DFT results

When tetragonal Ga2Co5Mn (No. 123) (transition: Curie) is calculated with r2SCAN linear response, Monte Carlo, the Curie temperature from linear response is 1105 K.